{"compound": "an S vacancy with added N near the interface of amorphous HfO2 on monolayer MoS2", "system": "1.5 Å into the monolayer MoS2 from interface 1", "method": "HSE06+D3(BJ)", "remark": "one site in one model; shallow levels aren't counted", "equilibrium charge state at E_F = E_VBM of monolayer MoS₂ [e]": 1, "most stable charge state for E_F at the CBM of single-layer MoS₂ [e]": -1}